DFT results

Crystal, Space group, Theory, m_e* [m_e], expt.
Al2MgTe4, "R-3m, No. 166", r2SCAN+rVV10, 0.34, -
NaCl-type cadmium sulfide, -, r2SCAN, 0.24, CdS (phase not stated): electron mass 0.2 m_e (isotropic)
tetragonal YOCl, P4/nmm, r2SCAN, 0.54, -
TlGeIBr2, "Cm, No. 8", r2SCAN+rVV10, 0.19, -
GaScO3, "C2/m, No. 12", r2SCAN, 0.49, -
PdMnLa2O6, "R-3, No. 148", r2SCAN, 0.77, -
PbSrBa, "Pnma, No. 62", r2SCAN+rVV10, 0.19, -
Cd7Se6Cl2, "Pm, No. 6", r2SCAN+rVV10, 0.17, -